Simulation summary

Crystal, System, Method, Remark, Result
substitutional iridium on an titanium site in a-Ti47N33O20, "mean across local environments, one per site", RPBE on r²SCAN geometries, not checked against measurements; a learned potential made the glass; some hops don't start from their lowest state; sites were chosen for an easy hop of the host's atom, solute–vacancy binding energy for an adjacent Ti vacancy (positive = attraction) -0.25 eV; jump barrier into an adjacent titanium vacancy 1.20 eV; excess activation energy of vacancy-mediated hopping over Ti's own (hop barrier difference less vacancy binding) 0.47 eV
Mg on Ti's site in amorphous TiSi, mean over sites, PBEsol on r²SCAN geometries, not checked against measurements; a learned potential made the glass; some hops differ from the host atom's; sites were chosen for an easy hop of the host's atom, solute–vacancy binding energy for an adjacent Ti vacancy (positive = attraction) 0.25 eV; excess activation energy of vacancy-mediated hopping over Ti's own (hop barrier difference less vacancy binding) -0.73 eV